Simulation summary

Within RPBE, the (110) surface of CoNi2 [Immm] (remark: on (110), N next to Co and Ni, H to Co) is found to have a dissociative adsorption barrier of gas-phase NH3 (RPBE) of 0.90 eV, a RPBE energy barrier for NH3 dissociation from the molecularly adsorbed state of 1.33 eV and a DFT-RPBE transition state energy for dissociative chemisorption of NH3 of 0.899 eV.
Within RPBE, the (010) surface plane of Hf3CN2 [No. 71] (remark: on (010), N next to Hf, H to C and Hf) is found to have a dissociative adsorption barrier of gas-phase NH3 (RPBE) of 0.33 eV, a RPBE energy barrier for NH3 dissociation from the molecularly adsorbed state of 0.84 eV and a DFT-RPBE transition state energy for dissociative chemisorption of NH3 of 0.331 eV.